Calculated properties

compound, space group, system, method, remark, highest Γ-point phonon frequency [1/cm]
Zn2C, P-3m1, -, DFT (PBEsol), without LO-TO splitting, 444
BeZnGe2As4, I-4, -0.5% uniaxial strain along [110], r2SCAN meta-GGA, without LO-TO splitting, 511
CaAgCl₃, P3̄1m, -, r2SCAN meta-GGA, without LO-TO splitting, 240
Ba₄Pt, Pm3̄m, -, SG4, without LO-TO splitting, 97
Sc3GaO, Pm-3m, on the lattice of Sc3AlO, r2SCAN meta-GGA, without LO-TO splitting, 498
Nb4Rh4Sn3Sb, P-43m, -, DFT (PBEsol), without LO-TO splitting, 227
MgAg₂GeS₄, I4̄, -, r2SCAN meta-GGA, without LO-TO splitting, 375
PdNO₂Br₆, Cmmm, 1.5 GPa, HSE06+D3(BJ), without LO-TO splitting, 2463
CdZn₃S₃Te, P3m1, +1.5% strain applied along the [11̄00] axis, Stillinger-Weber (force field), without LO-TO splitting, 441
NiCuAl, Imma, -, MACE-MPA-0 (machine-learned potential), without LO-TO splitting, 532
RuNiCu, I4mm, -, DFT (PBEsol), without LO-TO splitting, 266
Sr3Cu2Mg2P4, P-3m1, -, HSE06 hybrid DFT, without LO-TO splitting, 347
Sb₂GeS, I4̄2d, -, PET-MAD-S 1.6 (machine-learned potential), without LO-TO splitting, 202
BaSi₄O₉, C2, -, MACE-MPA-0 (machine-learned potential), without LO-TO splitting, 989
Ba₃Al₂MoO₉, P3̄m1, 6 GPa, B3LYP+SOC, without LO-TO splitting, 767
Cs₂KCo₃Se₆, C2/m, under biaxial strain of +1.2% in the (100) plane, r2SCAN meta-GGA, without LO-TO splitting, 267